First-principles data

With r2SCAN+rVV10, we obtain for the Ac3AlSe6(110) surface (space group Cmc21) a VBM depth below vacuum of 4.78 eV.

With r2SCAN+rVV10, we obtain for the TiAs(10-11) surface (space group P63/mmc) a surface energy of 1.55 J/m2.

Calculations on Cu2InBSe4 (space group I-4) with HSE yield a calculated direct gap E_g^dir of 1.76 eV.

With the study of a defect (r2SCAN+rVV10, against HSE06's band edges, with one trapped carrier's self-interaction removed), we obtain for substitutional P on the S site (P_S) in RbScS2 (space group R-3m) a defect formation energy at mid-gap under the most favorable growth conditions of 1.28 eV.

Calculations on Sc2Pd (space group Fd-3m) with r2SCAN+rVV10 yield a net magnetization of 0.00 μ_B/atom.

Calculations on ZrNbO4F (space group P2221) with DD-r2SCANH with spin-orbit coupling yield a calculated band gap of 5.65 eV.

With r²SCAN, we obtain for the Li2Mg6Al(010) surface (space group Fmmm) a surface energy of 0.68 J/m2.

With r²SCAN, we obtain for RhGe63 (space group P-43m) a bulk modulus of 71 GPa.

Calculations on YCoW2O8 (space group P2) with r2SCAN+U (remark: the magnetic order is undecided) yield a net magnetization of 0.00 μ_B/atom.

Calculations on the HoRh2(111) surface (space group Fd-3m) with r²SCAN yield a surface energy of 1.99 J/m2.

With r2SCAN+U, with Ce³⁺ and U = 5 eV, we obtain for filled skutterudite CeRu4Sb12 (U: 5, valence: 3) a top of the occupied 4f states (r2SCAN+U) of -3.9 eV and a lowest empty 4f level in r2SCAN+U of 2.0 eV.

With r2SCAN+U, we obtain for Cr2SnTeO8 (space group Cmmm) a formation energy from the elements of -1.88 eV/atom.

With r2SCAN's bands fitted to HSE06's (with spin-orbit coupling), we obtain for Cu2MgSnTe4 (space group I-42m) (temperature: 300, bands: hse06, doping: 20) a HSE06+SOC band gap of the bands used (negative for band overlap) of 0.73 eV.

Calculations on Li2SrSe2 (space group P-3m1) with r2SCAN's bands and phonons, by Fröhlich's formula yield a Fröhlich coupling constant α of the more strongly coupled carrier (r2SCAN phonons) of 2.2.

Calculations on ZrSn15S32 (space group R-3m) with r2SCANh yield an average volume per atom of 23.6 Å³/atom.

Calculations on Sn11ReO24 (space group Pmmm) with HSEsol yield a calculated density of 7.38 g/cc and a formation energy with respect to competing phases of 18 meV/atom.

With the study of a defect (r2SCAN+rVV10, against HSE06's band edges, with one trapped carrier's self-interaction removed), we obtain for substitutional Cu on the Be site (Cu_Be) in CdBe4Te5 (space group I-4m2) a defect formation energy at mid-gap under the most favorable growth conditions of -0.41 eV.

Calculations on MgCd5P2Cl6 (space group P-3m1) with r2SCAN+rVV10 yield a net magnetization of 0.00 μ_B/atom.

Calculations on the monoclinic Pt3Si(11-1) surface with r²SCAN yield a work function Φ of 5.31 eV.

With r2SCAN+rVV10, against HSE06's band edges, we obtain for interstitial Fe in BaBi2O4 (space group C2/m) a deepest defect transition level, from the nearer of the VBM and CBM of 1.43 eV.

With r²SCAN, we obtain for the Co3CuAl4(104) surface (space group P4/mmm) a work function Φ of 4.84 eV.

Calculations on the BiNi2SbO6(1-12) surface (space group P-1) with r2SCAN+U+rVV10 yield a VBM depth below vacuum of 6.52 eV.

Calculations on the (100) surface of NaAg3HfS4 (space group P-43m) with r²SCAN (remark: may be polar) yield a surface energy of 0.71 J/m2.

With r²SCAN, we obtain for ThRhSb (space group F-43m) a donor level depth E_C − E_D (hydrogenic model) of 8.8 meV, a donor Bohr radius of 30.9 Å and a static permittivity ε_s in the screened Coulomb potential of a point charge of 25.7.